Relaxed structures from a DFT study of Fe on Zn's site at the Se core of the 30° Shockley partial in ZnSe (F-43m)

They can include metastable forms and reference structures, such as a clean host or a free molecule. Learned potentials proposed many of the starting structures, and made any amorphous part.

The defect in the dipole's cell (FeSe288Zn287, charge +3, net moment 5 μB), relaxed in r2SCAN:
576
Lattice="21.4935 -19.6491 0.9503 20.2659 19.6491 -1.1305 0 0 16.0278" pbc="T T T"
Se 11.01 9.385 -0.54
Zn 27.233 10.234 -0.518
Se 27.232 12.674 -0.476
Se 15.688 6.117 -0.382
Se 22.658 6.126 -0.35
Zn 24.952 6.962 -0.411
Se 17.988 9.385 -0.377
Se 24.933 9.405 -0.427
Zn 13.336 10.191 -0.44
Zn 20.302 10.205 -0.373
Se 13.361 12.66 -0.434
Zn 15.691 13.464 -0.36
Zn 22.626 13.487 -0.378
Zn 22.72 3.68 -0.272
Zn 18.008 6.931 -0.346
Se 20.315 12.661 -0.348
Se 22.67 15.943 -0.301
Zn 18.079 16.76 -0.26
Se 25.237 -0.427 -0.08
Zn 13.763 0.434 -0.079
Zn 20.593 0.405 -0.107
Zn 27.485 0.459 -0.101
Se 11.483 -0.488 -0.001
Zn 25.425 -2.884 0.112
Se 30.207 -3.626 0.227
Se 13.916 -6.972 0.33
Zn 30.188 -6.126 0.32
Zn 11.561 -2.951 0.302
Zn 9.286 -6.212 0.534
Se 9.284 -3.773 0.603
Zn 32.56 -2.914 0.575
Se 37.241 -3.72 0.667
Zn 4.71 -2.868 0.771
Se 39.709 -0.428 0.82
Se 4.825 -0.41 0.926
Se 32.777 -0.42 0.863
Zn 37.423 0.414 0.864
Fe 9.475 0.341 1.005
Zn 2.536 0.439 0.987
Se 37.589 2.862 1.062
Zn 5.104 3.702 1.206
Zn 33.084 3.787 1.205
Se 33.067 6.204 1.272
Zn 30.744 0.663 1.405
Se 9.814 2.749 1.356
Zn 7.508 6.92 1.399
Se 30.755 3.029 1.453
Se 12.161 6.055 1.529
Zn 28.409 7.016 1.46
Se 28.405 9.444 1.473
Zn 26.078 13.481 1.543
Zn 12.226 3.584 1.585
Se 26.127 6.153 1.588
Zn 14.49 6.898 1.609
Se 14.493 9.364 1.571
Se 21.464 9.392 1.628
Zn 16.817 10.185 1.624
Zn 23.771 10.216 1.585
Se 16.842 12.648 1.643
Se 23.772 12.665 1.615
Se 16.949 2.851 1.716
Se 23.89 2.853 1.74
Zn 19.257 3.673 1.741
Zn 26.157 3.716 1.66
Se 19.183 6.121 1.663
Zn 21.49 6.943 1.652
Zn 19.162 13.472 1.661
Se 19.218 15.932 1.736
Zn 21.534 16.773 1.716
Se 14.869 -0.433 1.929
Se 21.766 -0.422 1.914
Se 28.704 -0.411 1.927
Zn 17.158 0.409 1.894
Zn 24.054 0.409 1.905
Se 24.258 -16.764 2.116
Zn 19.642 -15.944 2.138
Se 19.62 -3.683 2.076
Se 26.637 -3.675 2.138
Zn 14.993 -2.886 2.123
Zn 21.927 -2.872 2.07
Se 19.703 -13.494 2.21
Se 26.66 -13.496 2.23
Zn 22.022 -12.669 2.191
Se 22.042 -10.214 2.208
Zn 17.416 -9.397 2.245
Zn 24.361 -9.404 2.223
Se 17.381 -6.949 2.219
Se 24.354 -6.943 2.183
Zn 19.691 -6.136 2.169
Zn 26.675 -6.148 2.229
Zn 28.961 -2.896 2.186
Zn 15.123 -12.651 2.294
Se 29.021 -10.255 2.313
Se 15.103 -10.214 2.328
Se 31.357 -6.95 2.345
Zn 12.752 -6.173 2.34
Se 12.714 -3.732 2.297
Zn 31.34 -9.431 2.398
Zn 10.457 -9.415 2.482
Se 10.445 -6.98 2.529
Zn 33.694 -6.177 2.514
Se 33.742 -3.699 2.582
Zn 8.139 -2.943 2.615
Zn 36.095 -2.902 2.674
Se 5.829 -3.719 2.754
Se 8.24 -0.516 2.816
Zn 40.862 0.422 2.837
Se 36.25 -0.436 2.856
Zn 5.985 0.425 2.934
Zn 34 0.459 2.888
Se 1.396 -0.416 2.976
Zn 36.481 3.713 3.079
Se 6.278 2.852 3.207
Se 34.157 2.886 3.188
Zn 31.909 7.01 3.293
Zn 8.657 3.546 3.41
Se 8.679 6.038 3.398
Zn 29.553 3.817 3.472
Se 29.588 6.227 3.45
Zn 10.995 6.9 3.517
Se 11.007 9.375 3.462
Zn 27.235 10.238 3.489
Se 27.232 12.676 3.531
Se 13.429 2.819 3.625
Se 15.686 6.11 3.622
Zn 24.955 6.965 3.597
Se 17.988 9.383 3.629
Se 24.934 9.407 3.581
Zn 13.333 10.187 3.566
Zn 20.303 10.205 3.633
Se 13.36 12.658 3.571
Zn 15.69 13.464 3.647
Zn 22.627 13.487 3.629
Se 27.33 2.885 3.669
Zn 15.748 3.657 3.696
Zn 22.724 3.683 3.737
Se 22.66 6.128 3.658
Zn 18.006 6.928 3.658
Se 20.316 12.661 3.658
Se 22.674 15.944 3.705
Zn 18.081 16.76 3.749
Se 20.431 2.852 3.757
Se 11.404 -0.516 3.899
Se 18.31 -0.42 3.913
Se 25.235 -0.427 3.928
Zn 13.651 0.373 3.894
Zn 20.605 0.407 3.907
Zn 27.484 0.459 3.906
Se 20.777 -16.777 4.134
Zn 23.1 -15.938 4.121
Se 16.154 -3.69 4.135
Se 23.112 -3.683 4.088
Zn 18.453 -2.87 4.073
Zn 25.425 -2.884 4.12
Se 23.173 -13.487 4.192
Zn 18.565 -12.667 4.222
Zn 25.496 -12.669 4.225
Se 18.567 -10.218 4.245
Se 25.529 -10.211 4.233
Zn 20.882 -9.401 4.212
Se 20.859 -6.947 4.177
Se 27.865 -6.938 4.248
Zn 16.218 -6.14 4.225
Zn 23.174 -6.141 4.179
Se 30.207 -3.624 4.234
Se 16.248 -13.493 4.287
Zn 13.943 -9.409 4.341
Zn 27.856 -9.411 4.297
Se 13.917 -6.969 4.335
Zn 30.189 -6.123 4.327
Zn 11.548 -2.887 4.313
Se 11.627 -10.211 4.468
Zn 9.277 -6.174 4.547
Se 9.265 -3.739 4.618
Zn 32.56 -2.914 4.582
Se 37.242 -3.72 4.674
Zn 4.716 -2.87 4.783
Se 39.714 -0.428 4.834
Se 4.842 -0.411 4.926
Se 32.776 -0.419 4.87
Zn 37.427 0.414 4.875
Zn 2.55 0.436 4.983
Se 37.592 2.862 5.07
Zn 5.1 3.701 5.202
Zn 33.084 3.788 5.213
Se 33.066 6.206 5.28
Zn 30.743 0.664 5.411
Se 9.908 2.794 5.442
Zn 7.507 6.931 5.37
Se 30.754 3.03 5.46
Se 12.19 6.109 5.537
Zn 28.409 7.016 5.467
Se 28.405 9.444 5.48
Zn 26.084 13.493 5.549
Zn 12.22 3.651 5.587
Se 26.127 6.152 5.596
Zn 14.513 6.924 5.615
Se 14.505 9.385 5.578
Se 21.466 9.394 5.635
Zn 16.826 10.197 5.63
Zn 23.772 10.22 5.591
Se 16.848 12.658 5.65
Se 23.777 12.67 5.622
Se 16.942 2.853 5.72
Se 23.891 2.853 5.749
Zn 19.252 3.672 5.746
Zn 26.158 3.716 5.668
Se 19.181 6.121 5.669
Zn 21.489 6.943 5.659
Zn 19.168 13.478 5.667
Se 19.226 15.937 5.743
Zn 21.544 16.778 5.724
Zn 10.279 0.35 5.807
Se 14.84 -0.427 5.919
Se 21.769 -0.422 5.928
Se 28.703 -0.41 5.934
Zn 17.136 0.41 5.891
Zn 24.056 0.41 5.915
Se 24.257 -16.766 6.117
Zn 19.645 -15.945 6.147
Se 19.62 -3.683 6.088
Se 26.637 -3.676 6.146
Zn 14.986 -2.872 6.131
Zn 21.927 -2.873 6.079
Se 19.705 -13.495 6.219
Se 26.66 -13.495 6.224
Zn 22.024 -12.67 6.201
Se 22.043 -10.215 6.216
Zn 24.363 -9.405 6.233
Se 17.381 -6.948 6.228
Se 24.354 -6.944 6.192
Zn 19.691 -6.136 6.178
Zn 26.675 -6.149 6.24
Zn 28.961 -2.895 6.193
Zn 15.122 -12.648 6.302
Se 15.102 -10.211 6.337
Se 29.021 -10.248 6.306
Zn 17.415 -9.396 6.253
Se 31.358 -6.95 6.35
Zn 12.751 -6.171 6.345
Se 12.709 -3.733 6.291
Zn 31.342 -9.432 6.401
Zn 10.457 -9.416 6.484
Se 10.445 -6.982 6.524
Zn 33.694 -6.177 6.52
Se 33.742 -3.699 6.588
Zn 8.146 -2.875 6.652
Zn 36.095 -2.903 6.681
Se 5.844 -3.707 6.762
Se 8.211 -0.44 6.847
Zn 40.883 0.419 6.847
Se 36.248 -0.436 6.863
Zn 5.974 0.478 6.932
Zn 33.999 0.459 6.895
Se 1.425 -0.412 6.99
Zn 36.481 3.714 7.085
Se 6.282 2.9 7.203
Se 34.157 2.886 7.194
Zn 31.908 7.014 7.301
Zn 8.661 3.675 7.362
Se 8.669 6.129 7.394
Zn 29.554 3.818 7.48
Se 29.588 6.228 7.458
Zn 11.005 6.919 7.523
Se 11.012 9.392 7.472
Zn 27.234 10.239 7.495
Se 27.234 12.677 7.537
Se 13.445 2.849 7.622
Se 15.692 6.123 7.631
Zn 24.953 6.964 7.603
Se 17.991 9.389 7.637
Se 24.934 9.407 7.587
Zn 13.338 10.195 7.574
Zn 20.306 10.209 7.641
Se 13.363 12.664 7.579
Zn 22.631 13.492 7.635
Se 27.331 2.885 7.676
Zn 15.76 3.673 7.706
Zn 22.72 3.681 7.744
Se 22.658 6.126 7.664
Zn 18.01 6.935 7.667
Se 20.32 12.665 7.666
Zn 15.693 13.466 7.654
Se 22.683 15.949 7.714
Se 20.426 2.851 7.763
Zn 18.083 16.761 7.755
Se 11.465 -0.469 7.939
Se 18.29 -0.418 7.918
Se 25.237 -0.427 7.936
Zn 13.713 0.426 7.916
Zn 20.591 0.405 7.913
Zn 27.486 0.46 7.914
Se 20.785 -16.778 8.141
Zn 23.11 -15.943 8.13
Se 16.144 -3.688 8.142
Se 23.113 -3.683 8.096
Zn 18.445 -2.867 8.08
Zn 25.426 -2.884 8.127
Se 23.181 -13.49 8.2
Zn 18.564 -12.667 8.229
Zn 25.508 -12.679 8.233
Se 25.533 -10.218 8.24
Zn 20.882 -9.401 8.219
Se 20.859 -6.947 8.184
Zn 16.214 -6.138 8.231
Zn 23.174 -6.141 8.186
Se 30.207 -3.625 8.241
Se 16.247 -13.493 8.293
Se 18.567 -10.217 8.252
Zn 13.94 -9.404 8.349
Zn 27.863 -9.425 8.306
Se 13.91 -6.963 8.345
Se 27.868 -6.946 8.256
Zn 30.189 -6.125 8.333
Zn 11.544 -2.888 8.287
Se 11.624 -10.205 8.475
Zn 9.285 -6.191 8.545
Se 9.28 -3.758 8.608
Zn 32.56 -2.914 8.589
Se 37.244 -3.718 8.681
Zn 4.727 -2.86 8.783
Se 39.715 -0.427 8.835
Se 4.887 -0.403 8.95
Se 32.776 -0.419 8.876
Zn 37.427 0.414 8.878
Zn 2.581 0.434 9.009
Zn 9.411 0.366 8.956
Se 37.592 2.862 9.076
Zn 5.116 3.697 9.213
Zn 33.084 3.788 9.219
Se 33.066 6.205 9.285
Zn 30.744 0.664 9.418
Se 9.815 2.79 9.363
Zn 7.515 6.924 9.407
Se 30.755 3.03 9.467
Se 12.167 6.066 9.54
Zn 28.408 7.016 9.474
Se 28.404 9.445 9.486
Zn 12.178 3.584 9.575
Se 26.126 6.152 9.603
Zn 14.489 6.903 9.621
Se 14.497 9.37 9.585
Se 21.465 9.392 9.642
Zn 16.819 10.189 9.638
Zn 23.771 10.217 9.598
Se 23.775 12.667 9.629
Zn 26.081 13.487 9.554
Se 16.941 2.851 9.73
Zn 26.156 3.716 9.675
Se 19.182 6.12 9.677
Zn 21.489 6.942 9.666
Se 16.846 12.651 9.657
Zn 19.166 13.475 9.675
Se 19.224 15.934 9.75
Zn 21.542 16.774 9.73
Se 23.889 2.852 9.755
Zn 19.251 3.671 9.755
Se 14.833 -0.427 9.943
Se 21.764 -0.422 9.931
Se 28.704 -0.411 9.942
Zn 17.13 0.409 9.91
Zn 24.053 0.409 9.92
Se 24.269 -16.767 10.128
Se 19.617 -3.683 10.091
Zn 14.972 -2.878 10.138
Zn 21.925 -2.873 10.085
Zn 19.646 -15.945 10.152
Se 19.706 -13.496 10.224
Se 26.667 -13.498 10.243
Zn 22.025 -12.67 10.204
Se 22.044 -10.216 10.221
Zn 24.364 -9.405 10.236
Se 17.379 -6.948 10.233
Se 24.355 -6.944 10.197
Zn 19.69 -6.136 10.183
Zn 26.677 -6.149 10.244
Se 26.638 -3.676 10.152
Zn 28.962 -2.896 10.2
Zn 15.122 -12.647 10.308
Se 29.022 -10.251 10.326
Se 15.102 -10.211 10.341
Zn 17.415 -9.396 10.259
Se 12.686 -3.71 10.301
Zn 31.341 -9.428 10.411
Se 31.358 -6.947 10.358
Zn 12.742 -6.152 10.35
Zn 10.455 -9.41 10.494
Se 10.44 -6.975 10.54
Zn 33.695 -6.175 10.528
Se 33.742 -3.697 10.595
Zn 8.148 -2.91 10.622
Zn 36.096 -2.901 10.687
Se 5.84 -3.715 10.769
Zn 40.876 0.421 10.848
Se 8.309 -0.514 10.873
Se 36.249 -0.435 10.868
Zn 34 0.459 10.901
Se 1.414 -0.415 10.988
Zn 6.05 0.418 10.989
Zn 36.481 3.713 11.091
Se 6.283 2.856 11.223
Se 34.157 2.886 11.201
Zn 31.909 7.01 11.306
Zn 8.661 3.562 11.375
Se 8.679 6.053 11.416
Zn 29.553 3.817 11.486
Se 29.588 6.227 11.464
Zn 10.996 6.906 11.521
Se 11.008 9.38 11.477
Zn 27.231 10.232 11.503
Se 27.225 12.671 11.546
Se 13.408 2.823 11.627
Se 15.683 6.107 11.635
Zn 24.952 6.962 11.611
Se 17.987 9.381 11.643
Se 24.931 9.404 11.595
Zn 13.334 10.19 11.578
Zn 20.302 10.204 11.647
Se 13.361 12.66 11.585
Zn 22.628 13.488 11.643
Se 27.33 2.884 11.683
Zn 15.732 3.652 11.706
Se 22.657 6.125 11.672
Zn 18.002 6.926 11.672
Se 20.317 12.66 11.673
Zn 15.691 13.465 11.66
Se 22.678 15.944 11.721
Se 20.426 2.849 11.771
Zn 22.719 3.68 11.751
Zn 18.081 16.76 11.76
Se 18.295 -0.421 11.924
Se 25.236 -0.428 11.941
Zn 13.606 0.386 11.897
Zn 20.593 0.405 11.92
Zn 27.484 0.459 11.919
Se 11.346 -0.535 12.006
Se 20.783 -16.777 12.147
Zn 23.107 -15.942 12.132
Se 16.144 -3.689 12.144
Se 23.113 -3.685 12.101
Zn 18.446 -2.871 12.085
Zn 25.426 -2.885 12.134
Se 23.177 -13.489 12.205
Zn 18.565 -12.668 12.234
Zn 25.5 -12.671 12.236
Se 25.531 -10.212 12.247
Zn 20.883 -9.403 12.224
Se 20.86 -6.948 12.19
Zn 16.214 -6.14 12.237
Zn 23.175 -6.143 12.192
Se 30.208 -3.624 12.249
Se 16.248 -13.493 12.299
Se 18.567 -10.218 12.257
Zn 27.859 -9.414 12.312
Se 13.909 -6.962 12.344
Se 27.866 -6.939 12.263
Zn 30.19 -6.123 12.342
Zn 11.532 -2.916 12.34
Zn 13.94 -9.404 12.353
Se 11.625 -10.21 12.479
Zn 9.269 -6.189 12.563
Se 9.25 -3.754 12.635
Zn 32.56 -2.913 12.596
Se 37.242 -3.72 12.687
Zn 4.721 -2.871 12.794
Se 39.712 -0.427 12.839
Se 32.776 -0.419 12.883
Zn 37.425 0.414 12.885
Se 4.857 -0.411 12.953
Zn 2.561 0.436 13
Se 37.592 2.862 13.083
Zn 5.097 3.704 13.206
Zn 33.084 3.788 13.226
Se 33.065 6.205 13.293
Zn 30.743 0.664 13.424
Zn 7.507 6.929 13.386
Se 9.895 2.811 13.455
Se 30.754 3.029 13.474
Se 12.187 6.109 13.549
Zn 28.408 7.013 13.481
Se 28.403 9.441 13.494
Zn 12.214 3.654 13.592
Se 26.126 6.151 13.61
Zn 14.512 6.922 13.626
Se 14.503 9.383 13.591
Se 21.464 9.392 13.649
Zn 16.825 10.195 13.643
Zn 23.77 10.219 13.605
Se 23.776 12.67 13.637
Zn 26.083 13.491 13.564
Se 16.933 2.847 13.731
Zn 26.157 3.715 13.682
Se 19.177 6.118 13.683
Zn 21.486 6.941 13.673
Se 16.846 12.656 13.663
Zn 19.166 13.477 13.68
Zn 21.537 16.776 13.735
Se 23.89 2.851 13.762
Zn 19.245 3.668 13.759
Se 19.221 15.936 13.756
Se 14.811 -0.433 13.923
Se 21.767 -0.424 13.937
Se 28.704 -0.411 13.948
Zn 10.233 0.397 13.878
Zn 17.118 0.404 13.902
Zn 24.055 0.408 13.927
Se 24.257 -16.766 14.133
Se 19.619 -3.685 14.097
Zn 14.987 -2.878 14.145
Zn 21.926 -2.875 14.09
Zn 19.646 -15.945 14.159
Se 19.705 -13.495 14.231
Se 26.66 -13.494 14.241
Zn 22.024 -12.67 14.212
Se 22.043 -10.216 14.229
Zn 24.363 -9.406 14.246
Se 17.381 -6.95 14.237
Se 24.355 -6.945 14.205
Zn 19.691 -6.137 14.189
Se 26.637 -3.677 14.16
Zn 28.961 -2.896 14.208
Zn 15.121 -12.648 14.313
Se 15.101 -10.211 14.346
Se 29.021 -10.249 14.326
Zn 17.415 -9.398 14.265
Zn 26.676 -6.149 14.254
Se 12.707 -3.739 14.314
Zn 31.342 -9.433 14.416
Se 31.358 -6.951 14.365
Zn 12.75 -6.184 14.363
Zn 10.457 -9.425 14.498
Se 10.444 -6.99 14.539
Zn 33.694 -6.177 14.534
Se 33.742 -3.699 14.602
Zn 8.152 -2.912 14.674
Zn 36.095 -2.903 14.694
Se 5.843 -3.704 14.781
Se 36.248 -0.436 14.874
Zn 40.87 0.421 14.855
Zn 33.999 0.458 14.908
Se 1.407 -0.413 14.992
Se 8.212 -0.439 14.981
Zn 5.949 0.477 14.974
Zn 36.48 3.713 15.098
Se 6.265 2.897 15.221
Se 34.156 2.885 15.207
Zn 31.909 7.01 15.315
Zn 8.631 3.666 15.36
Se 8.667 6.115 15.419
Zn 29.554 3.817 15.494
Se 29.588 6.227 15.472
Zn 11.003 6.912 15.535
Se 13.439 2.84 15.636
Se 27.33 2.884 15.69
Zn 15.766 3.669 15.723
Se 20.426 2.85 15.775
Se 18.293 -0.42 15.92
Zn 23.105 -15.94 16.143
Se 16.151 -3.693 16.149
Se 23.113 -3.683 16.108
Zn 18.451 -2.868 16.091
Se 20.781 -16.777 16.155
Se 23.177 -13.489 16.213
Zn 18.564 -12.667 16.241
Zn 25.504 -12.677 16.246
Zn 20.882 -9.402 16.231
Se 20.859 -6.948 16.197
Zn 16.218 -6.144 16.243
Zn 23.173 -6.141 16.199
Se 16.247 -13.493 16.305
Se 18.566 -10.218 16.264
Se 25.531 -10.217 16.255
Zn 27.861 -9.424 16.322
Se 27.867 -6.947 16.271
Zn 13.942 -9.413 16.362
Se 11.625 -10.209 16.49
